the aqueous cleavage of the Si-N bond of Si(NH2)F2-NHSiH3 (a cluster model of silicon nitride) by HF2⁻, 3 further explicit waters, etchant at 1 mol/L, associative path by r2SCAN-D4/SMD//B3LYP-D4 (remark: this method missed its lab check; no saddle was found, so a constrained structure stands in for it) -> Gibbs energy ΔG of the Si–N bond-breaking transition state TS3 at 25 °C referenced to infinitely separated reactants 11.0 kJ/mol
gaseous GaMe3(AsH3), name: (arsine)trimethylgallium by ωB97M-V without VV10//ωB97X-D3(BJ) (remark: not checked against measurements) -> mean static electronic polarisability 15.7 Å^3
single ruthenium adatom at a B step with a triangular microfacet on Ru(0001), with Zn in every third edge site by transition-state theory on r2SCAN+rVV10 with PBEsol's prefactor (remark: this method missed its lab check on barriers; the program warned about an electronic state; functionals disagree on its spin; the slab's magnetism may be an artefact; the added element's arrangement is assumed; the prefactor is assumed, and may be tenfold off) -> k_ex,down per path (T = 25 °C) 1.9e+09 s⁻¹, k_ex,down per path (T = 100 °C) 8.6e+09 s⁻¹, k_ex,down per path (T = 250 °C) 4.8e+10 s⁻¹, k_ex,down per path (T = 400 °C) 1.2e+11 s⁻¹
wet-etch step in which aqueous H₂O₂ breaks the Ge-O bond of the GeO₂ cluster model GeCl(OH)₂-OGeH₃ while keeping its own O-O bond, associative pathway, 3 additional explicit waters, etchant concentration 1 mol/L by ωB97M-V/SMD//B3LYP-D4 (remark: this method missed its lab check) -> relative electronic energy of the pre-reactive complex (separated reactants set to zero) -47.2 kJ/mol, ΔE_elec of TS1 (Ge–O formation, H transfer) vs. separated reactants -19.6 kJ/mol, first-intermediate (adduct) electronic energy relative to the free reactants -28.4 kJ/mol, electronic energy of the second transition state (hydrogen transfer) with respect to the isolated reactants -18.6 kJ/mol, electronic energy of the adduct intermediate IM2 with respect to the separated reactants -33.8 kJ/mol, electronic energy of the third saddle point (Ge-O breaking) relative to the separated-reactant limit -8.4 kJ/mol